Computed values

When BaTiAsPS8 [P3] is calculated with DFT-HSE06, the ΔH_mix relative to BaTiP2S8 (P-3) and BaTiAs2S8 (P-3) is 1.302 meV atom⁻¹ and the hole effective mass (harmonic mean over directions) is 1.046 m0.